TaNbSe3 (space group P21/m), at 6 GPa / r2SCAN+rVV10 / density of states within about 0.2 eV of the Fermi energy: 0.368 states/eV per atom
L11 PtCu (space group R-3m), +0.5% biaxial strain in the (0001) plane / r2SCAN meta-GGA (remark: doubtful) / density of states within about 0.2 eV of the Fermi energy: 0.396 states/eV per atom
N5 Nb2 Ta2 Ti1 (space group C2/m, #12), (001) biaxial strain, ε = -0.5% / DFT (PBE) / density of states within about 0.2 eV of the Fermi energy: 0.362 states/eV per atom / strain energy E$_s$: 1.085 meV/atom / mean in-plane stress σ$_∥$ (positive = tensile): -3.007 GPa
Ag1 Ga1 Re2 (space group P4/mmm, #123), at 2 gigapascals / DFT (PBEsol) / density of states within about 0.2 eV of the Fermi energy: 0.830 states/eV per atom / average v$_F$: 4.509 10⁵ m/s
Ta2Ga (space group P63/mmc) / DFT (PBE) / density of states within about 0.2 eV of the Fermi energy: 0.714 states/eV per atom
NaAu5 (space group P6/mmm) / r2SCAN meta-GGA / density of states within about 0.2 eV of the Fermi energy: 0.194 states/eV per atom
rock-salt YS (space group Fm-3m), at 2 GPa / DFT (PBEsol) / density of states within about 0.2 eV of the Fermi energy: 0.427 states/eV per atom / average v$_F$: 9.196 10⁵ m/s / intraband plasma frequency ω$_p$ (isotropic average): 7.063 eV / ⟨ρλ⟩ (orientational average): 9.646 10⁻¹⁶ Ω m²
Ga1 Ge1 (space group I-4m2, #119) / PBE+SOC / density of states within about 0.2 eV of the Fermi energy: 0.482 states/eV per atom / average v$_F$: 10.87 10⁵ m/s
WC-type NbN (space group P-6m2, #187), (0001) biaxial strain, ε = +1% / r2SCAN meta-GGA / density of states within about 0.2 eV of the Fermi energy: 0.088 states/eV per atom / strain energy E$_s$: 5.056 meV/atom / mean in-plane stress σ$_∥$ (positive = tensile): 7.388 GPa
body-centered cubic Na / TPSS / density of states within about 0.2 eV of the Fermi energy: 0.468 states/eV per atom / average v$_F$: 10.67 10⁵ m/s
Ga1 Sb1, two-dimensional (2D) nanosheet / r2SCAN meta-GGA (remark: doubtful) / density of states within about 0.2 eV of the Fermi energy: 0.071 states/eV per atom
Au4 Cu1 (space group R-3m, #166) / DFT (PBE) / density of states within about 0.2 eV of the Fermi energy: 0.297 states/eV per atom
Ga1 Mn1 Pt2 (space group Fm-3m, #225) / r2SCAN meta-GGA / density of states within about 0.2 eV of the Fermi energy: 0.448 states/eV per atom / average v$_F$: 7.515 10⁵ m/s / spin polarisation near the Fermi level: -16.78 % / largest local magnetic moment (spin contribution): 4.021 μ_B
Hf1 Se1 Te1, two-dimensional (2D) nanosheet / DFT (PBEsol) / density of states within about 0.2 eV of the Fermi energy: 0.277 states/eV per atom
Bi1 Sn1 (space group P6$_3$/mmc, #194) / r2SCAN meta-GGA / density of states within about 0.2 eV of the Fermi energy: 0.455 states/eV per atom
ordered Hf$_{0.2}$Zr$_{0.8}$N (space group Immm, #71) / vdW-DF-cx / density of states within about 0.2 eV of the Fermi energy: 0.313 states/eV per atom